Simulation summary

Formula & Symmetry & System & Functional & Remark & Isotropic ¹¹⁹Sn hyperfine coupling a [MHz] & Axial ¹¹⁹Sn hyperfine coupling b (A∥ = a + 2b) [MHz] \\
\hline
diamond cubic Si & Fd-3m & Sn on Si's site next to a vacancy of Si, charge -1, spin 1/2, about C2h symmetry, nucleus: Sn with 6 Si at 2.81 to 2.84 Å, part of the defect, 2.84 Å from the atom with the most spin & HSE06 & sensitive to the k-mesh; rough, as it's sensitive to the k-mesh; the isotropic part lacks core polarization & 428 & -34.0 \\
alpha-quartz SiO2 & P3221 & B on Si's site next to Sn on Si's site, charge 0, spin 1/2, about C1 symmetry, nucleus: Sn with 4 O at 1.90 to 1.97 Å, part of the defect, 1.97 Å from the atom with the most spin & HSE06 & the isotropic part lacks core polarization & 210 & -9.82 \\
tetragonal rutile stannic oxide & - & Al at the Sn position paired with a missing O atom, charge +2, spin 1/2, about Cs symmetry, nucleus: Sn with 6 O at 2.04 to 2.08 Å, 4.63 Å from the atom with the most spin & PBEsol on HSE06 geometries & the isotropic part lacks core polarization & 24.5 & 0.35 \\
monoclinic hafnium dioxide & - & Sn at the Hf position paired with a missing O atom, charge +1, spin 1/2, on the O site with 3 Hf at a mean 2.08 Å, about C1 symmetry, nucleus: Sn with 6 O at 2.07 to 2.33 Å, part of the defect and with the most spin & HSE06 & this charge is never the stable one; the isotropic part lacks core polarization & -11669 & -179 \\